Calculated properties

1. β-Si3N4 [P6_3/m], substitutional C impurity at the N site next to a H interstitial, charge -1, spin 1/2, on the N site with 3 Si at a mean 1.74 Å, about Cs symmetry, nucleus: N with 3 Si at 1.70 to 1.73 Å, 1.73 Å from the atom with the most spin: PBEsol on HSE06 geometries (remark: this charge is never the stable one) isotropic part of the nitrogen-14 hyperfine tensor 49.8 MHz, dipolar hyperfine coupling T of ¹⁴N (A∥ = A_iso + 2T) 2.03 MHz, ¹⁴N nuclear quadrupole coupling constant -1.68 MHz, ∫(ρ↑ − ρ↓) dV over the atom's Voronoi cell 0.067 electrons